Calculated properties

Formula & System & Functional & Remark & Result \\
\hline
Ru(0001), with a quarter layer of O in hcp hollows (2×2) & surface Ru atom (bonded to O and 9 Ru, and to Si of the adsorbate; 1.1 Å below the adsorbate-free surface's top heavy atom) beside the adsorbed product of the step Si2Cl6 → SiCl3* + SiCl3* (SiCl3 = trichlorosilyl), coverage 0.99 per nm² & PBEsol ΔSCF on r2SCAN+rVV10 geometries & its lab check passed, but had no case like this; the product may have lower forms & Ru 3d5/2 binding energy (referenced to the Fermi level, calibrated to one measured line) 280.01 eV; E$_{B}$(Ru 3d5/2) − E$_{B}$(substrate Ru 3d5/2) 0.01 eV \\
a-InGaZnO (In:Ga:Zn = 2:3:1) & Ga atom (neighbours O at 1.81, 1.85 and 1.92 Å; nearest metal Zn at 3.00 Å; 2.37 Å from the defect) with the most spin in its sphere at an O vacancy holding one H (charge 0; as H on metal; the missing O was bonded to 1 In and 2 Ga; nearest metals Ga at 1.7 Å, In at 2.2 Å, Ga at 2.4 Å, Ga at 3.4 Å and Ga at 3.8 Å) & LAK on r2SCAN geometries & not checked against measurements; a learned potential made the glass; the isotropic part lacks core polarization; this form is never the stable one in HSE06 & isotropic average Tr(A)/3 of the ⁶⁹Ga hyperfine tensor 1759 MHz; ⁶⁹Ga hyperfine tensor principal component with the smallest absolute value 1688 MHz; ⁶⁹Ga HFC tensor principal value of intermediate magnitude 1689 MHz; principal value of A(⁶⁹Ga) with the largest magnitude 1898 MHz \\